Computed values

Crystal  Space group  Case  Functional  DOS within ~0.4 eV of EF [states/eV per atom]  Strain energy [meV per atom]  Average of the two in-plane principal stresses (tension taken as positive) [GPa]
SiC  Pmm2  biaxially strained by +4.5% in the (100) plane, cell otherwise fixed  DFT (PBEsol)  0.153  55.93  16.94